| Formula | Symmetry | System | Functional | Remark | Result |
|---|---|---|---|---|---|
| aqueous [Ag(C2HO4)(H2O)2] | - | distorted T-shaped, singlet, ligand bound by 1 carboxyl O, protonated at carboxyl O; ligand, in any protonation state: oxalate | B3LYP-D4/C-PCM with no outer waters | - | highest harmonic vibrational frequency 3823 1/cm |
| thermal ALD of Rh on Rh(100) from Rh(hfac)(CO)2, then O2, then H2 | - | doses: 10 Pa for 2 s then 100 Pa for 10 s then 100 Pa for 10 s, with 5 s purges, hfac: hexafluoroacetylacetonate | a mean-field microkinetic model on r²SCAN+rVV10//rev-vdW-DF2 (worse than guessing on published processes) | this model missed its lab check; the model has no sink for the precursor's carbon, so any that stays limits growth; no sign that the precursor is stable; saturation is unsure, as dense layers rebuild the surface | maximum deposition temperature within the ALD window, scanned from 50 to 400 °C 400 °C |
| β-gallium oxide | - | Ga-site Nb, octahedral Ga site, charge state +1, 1 unpaired electron, no phonon–free-carrier scattering, 1×10²⁰ cm⁻³, direction-averaged | HSE06 (partly with r²SCAN force constants) + T-matrix and Boltzmann transport | the same calculation in r2SCAN missed its lab check on dopants that give free carriers; leaves out scattering by the defect's spin or reorientation | phonon thermal conductivity at 300 K with the defect's mass mismatch but unchanged force constants 16.1 W/m·K |
| alpha-quartz germanium dioxide | No. 152 | Ge-site Y, spin-1/2 center with charge 0 and roughly C1 symmetry | PBEsol on HSE06 geometries | a lower, rearranged state exists | spin population summed over all Ge atoms -0.01 electrons; spin population summed over all O atoms 1.02 electrons; spin population summed over all Y atoms -0.01 electrons |
| α-cristobalite SiO2(101) with 4.9 single silanols per nm² | - | band of the Si-O stretch of O bonded to Hf and Si (mixed with the Hf-O stretch of O bonded to Hf and Si; one mode per cell) at the reacting site after the step O-HfCl3* + H2S → O-HfCl2(SH)* + HCl (earlier: HfCl4 binds at O-H and loses Cl as HCl), 1.6 nm² cell | PBEsol | such values missed their lab check in r2SCAN+rVV10; the product may have lower forms | vibrational frequency in the harmonic approximation 1008 1/cm |
| ordered Hf0.5Zr0.5O2 | No. 7 | complex of Hf-site Sr and Hf-site W, ordered alloy, lowest-energy configuration for each charge state | HSE06 | not checked against measurements | relaxation volume in charge state 0 9.4 Å³; strain derivative of the formation energy in charge state 0 under tensile biaxial strain in the (001) plane -175 meV/%; slope of defect formation energy vs. axial tensile strain, uniaxial stress in the [100] direction, q = 0 -59 meV/% |
| cubic copper (Cu) | No. 225 | fluorine atoms randomly occupying copper lattice sites, 12.0 for every 100 atomic sites of the perfect crystal | r²SCAN on PBEsol geometries | the lattice partly rebuilt itself on relaxing | N(E_F) 0.24 states/(eV atom) |
| fluorinated MgO(111), with 13.1 F per nm² | - | reaction Mg* + 2 F* → Mg vacancy + MgF2(g) at a top Mg atom (originally bonded to 3 O and 3 F), simulation cell with a 1.22 nm² cross-section parallel to the surface | r²SCAN+rVV10 | not checked against measurements | energy to desorb the etch product 7.15 eV |
| reaction of adsorbed AlCl3 with adsorbed CuCl to form adsorbed AlCl4 and an adsorbed copper atom on Al/Cu-terminated η2-CuAl(001), with cell axes ordered b < c < a | - | - | RPBE//rev-vdW-DF2 | only an estimate, as no saddle converged; further bonds break past the saddle | transition-state energy relative to the separately adsorbed reactants 0.80 eV |
| otherwise hydrogen-terminated Ge(001) 2x1 surface | - | reaction C3H7* → H* + C3H6(g) (β-hydride elimination; the group's β H atom goes to the Ge atom that bore the alkyl) at the two atoms of one dimer (Ge-C3H7 and Ge-H), cell cross-section 2.56 nm² parallel to the surface | r²SCAN+rVV10 | not checked against measurements | activation energy 3.19 eV; barrier for the back reaction of the adsorbed products 1.95 eV |
| Cu substituted on the Co site at the CoSi2 (fluorite) Σ9 (221)[1-10] symmetric tilt boundary | - | GB solute coverage = 0.79 atoms nm⁻² | r²SCAN + Landauer transport | this method missed its lab check on pure metals' clean boundaries; may not be converged | segregation-induced change in GB specific resistance 0.060 fΩ m²; resistance-area product 2.04 fΩ m²; average electron reflection coefficient 62.4 %; G/A (Landauer) 0.3057 ×10¹⁵ S/m² |
| clean (100) surface of silicon with p(2×2) ordering of buckled dimers | - | Ta atom (bonded to 4 N, and to Si of the surface) of intact adsorbed Ta(NtBu)(NEt2)3, adsorption density 0.42 nm⁻² | r²SCAN ΔSCF on r²SCAN+rVV10 geometries | its lab check passed, but had no case like this; its calibration, in a metal, may not carry over; at best metastable, as a reacted form is lower; less sure, as electrons probably drifted into a level that the hole pulls down; less sure for a transition metal in a compound | Ta 4f7/2 core ionization energy (relative to the vacuum level of the surface with no adsorbate, calibrated using one experimental peak) 29.61 eV |
| cubic silicon carbide (SiC) | No. 216 | Sc substituting for Si at the C core of the Lomer edge dislocation, Burgers vector 1/2⟨110⟩, line along ⟨110⟩, glide plane (001), core structure: 5/7 ring, one defect per 12.3 Å of line | dielectric-dependent r²SCAN hybrid on r²SCAN geometries | the same calculation in r2SCAN missed its lab check in Si; the crystal between the cell's cores is strongly sheared | binding energy to the dislocation in charge state -1 (positive = attractive) 2.81 eV |
| a single C adatom on Ta(100) | - | - | transition-state theory on RPBE with r²SCAN+rVV10's prefactor | the same calculation in r2SCAN+rVV10 missed its lab check on barriers | single-path hopping rate in the most favorable direction at 25 °C 3.1e-18 s⁻¹; single-path hopping rate in the most favorable direction at 100 °C 4.2e-12 s⁻¹; single-path hopping rate in the most favorable direction at 250 °C 4.2e-05 s⁻¹; single-path hopping rate in the most favorable direction at 400 °C 0.32 s⁻¹ |
| CH3OH on EtCp-precovered Ir(211) (1.6 EtCp/nm²) | - | 1.82 nm² of surface per periodic cell | rev-vdW-DF2 | this method missed its lab check on clean surfaces | adsorption energy E_ads (negative = bound) -0.77 eV |
| a-In-Zn-O (cation ratio In:Zn = 1:5) | - | O atom (bonded to 2 In and 3 Zn at 2.04 to 2.52 Å), defect-free, melt-quenched sample 5 | LAK on r²SCAN geometries | such values missed their lab check; a learned potential made the glass | ¹⁷O quadrupole coupling C_Q (eQV_zz/h) -0.97 MHz |
| monoclinic hafnium oxide | - | complex of O-site N and Hf-site Sn, charge +2, spin 1/2, on the O site with 3 Hf at a mean 2.08 Å, about C1 symmetry, nucleus: Hf with 7 O at 2.05 to 2.26 Å, 3.06 Å from the atom with the most spin | DD-PBE0 on HSE06 geometries | the isotropic part lacks core polarization | A_iso(¹⁷⁷Hf) 16.8 MHz; ¹⁷⁷Hf dipolar HFC A_dip (A∥ = A_iso + 2A_dip) 1.55 MHz |
| shorted MIM capacitor with a wurtzite AlN(0001) dielectric and Pt(111) electrodes | - | 8 cation planes thick, fcc Pt strained to fit the film, abrupt single-domain model, with 1/3 N removed and 1/3 O added for each outermost cation at its top interface, polarized away from the top interface | LDA on r²SCAN+rVV10 geometries | not checked against measurements; an electrode reconstructed | out-of-plane electric field E_z inside the film (negative if antiparallel to P) 0.5 MV/cm |
| amorphous multicomponent oxide with In, Ga and Zn cations in a mole ratio of 3:2:1 | - | O atom (bonded to 2 In, 1 Ga and 1 Zn; 2.15 Å from the defect) at an O vacancy (charge 0; the missing O was bonded to 1 In, 1 Ga and 1 Zn; nearest metals Zn at 2.1 Å, In at 2.3 Å, Ga at 2.5 Å, Ga at 2.6 Å and Zn at 3.2 Å) | r2SCAN | not checked against measurements; a learned potential made the glass; with the core hole its sign may differ | O 1s BE shift (initial state only) vs. mean O BE of the defect-free film 0.34 eV; defect-induced initial-state shift in the O 1s binding energy of the same atom 0.45 eV |
| adsorbate-free Co(0001) | - | C atom (bonded to H, 2 C and Co; one of 5 alike) of intact adsorbed CoCp(CO)2, adsorption density 1.19 nm⁻² | r²SCAN ΔSCF on r²SCAN+rVV10 geometries | not checked against measurements | core-level C 1s binding-energy shift (relative to C bonded to H, 2 C and Co in gaseous CoCp(CO)2, after adding the adsorbate-free surface's work function) -1.48 eV; initial-state part of the C 1s shift (relative to C bonded to H, 2 C and Co in gaseous CoCp(CO)2, after adding the adsorbate-free surface's work function) 0.85 eV; final-state (screening) part of the C 1s shift (relative to C bonded to H, 2 C and Co in gaseous CoCp(CO)2, after adding the adsorbate-free surface's work function) -2.33 eV |
| 2H-molybdenum disulfide | No. 194 | complex of S-site F and Mo-site Ta, 2H polytype, at the measured lattice, charge 0, atom: S with 2 Mo at 2.41 to 2.42 Å and 1 Ta at 2.43 Å, 2.4 Å from the defect | r²SCAN ΔSCF | such values missed their lab check, which had only other elements | S 2p core-level shift relative to the perfect crystal -0.19 eV; initial-state S 2p binding-energy shift with respect to the pristine crystal -0.28 eV; final-state relaxation contribution to the S 2p BE shift from the perfect-lattice value 0.09 eV |
| am-In2O3 | - | O atom (bonded to 4 In; 3.37 Å from the defect) at an O vacancy holding one H (charge +1; as H on metal; the missing O was bonded to 4 In; nearest metals In at 2.0 Å, In at 2.4 Å, In at 2.5 Å, In at 2.6 Å and In at 3.4 Å) | r2SCAN | not checked against measurements; a learned potential made the glass; without the cell's charged background, about 0.2 eV higher per unit of positive charge; with the core hole its sign may differ | O 1s BE shift (initial state only) vs. mean O BE of the defect-free film 0.23 eV; defect-induced initial-state shift in the O 1s binding energy of the same atom 0.10 eV |
| adsorbate-free Pd(111) | - | F atom (bonded to 2 Pd of the surface) of reacted ClF3 (split into Cl (on Pd) and 3 × F (on Pd)), adsorption density 0.95 nm⁻² | PBEsol ΔSCF on r²SCAN+rVV10 geometries | its lab check passed, but had no case like this; other products may be lower | BE(F 1s) relative to the Fermi edge with single-line experimental calibration 682.04 eV |
| the product complex of the gas-phase ligand exchange RuHCl3 + AlH3 → RuH2Cl2 + AlH2Cl | - | singlet | ωB97M-V//ωB97X-D3(BJ) | not checked against measurements; a ground state's spin is unsure | enthalpy minus the summed enthalpies of the isolated reactants, all at 298 K -302.3 kJ/mol |